DFT results

Within DFT-HSE06, YV3O9 in C2/c, No. 15 is found to have a computed bandgap energy of 4.3 eV.
Mo2SiSe2S4 in Cmm2, No. 35 was studied in DFT-HSE06, where its computed bandgap energy equals 2.1 eV.
Ba2Sr3O(O2)4 in C2/m, No. 12 was studied in DFT-HSE06, where its computed bandgap energy equals 4.2 eV.
EuIn17SbSe8S9 in P3m1, No. 156 was studied in DFT-HSE06, where its computed bandgap energy equals 1.1 eV.